1. amorphous SiO2 surface bearing 1.4 free OH groups per square nanometer, etch step (*O)3SiF + H2O(g) → (*O)2SiF(OH) + *OH (H2O breaking the Si-O back bond), Si site with initial bond lengths Si-F 1.58 Å and Si-O 1.62, 1.64, 1.66 Å, breaking the 1.66 Å bond, 1.45 nm² cell: HSE06-D3(BJ)//r2SCAN+rVV10 (remark: not checked against measurements; one patch of a glass that a learned potential made; one site of one small amorphous model; the surface is metastable, as it has a lower form) adsorption energy before reaction (negative if bound) -0.68 eV, reaction energy (from the separated reactants to the product) -1.73 eV, reaction energy (from the separated reactants to the product, at the best site found) -1.76 eV
2. Si(100)-(2×1), with one H on each dimer atom, etch step (*Si)SiI3 + I(g) → *Si• + SiI4(g) (I• breaking the last Si-Si back bond; once the site has reacted with 2 HI), 1.18 nm² cell: rev-vdW-DF2//r2SCAN+rVV10 (remark: not checked against measurements; other bonds change too; without the halogen atom's spin-orbit coupling) adsorption energy before reaction (negative if bound) -0.65 eV, reaction energy (from the separated reactants to the separated products) -0.95 eV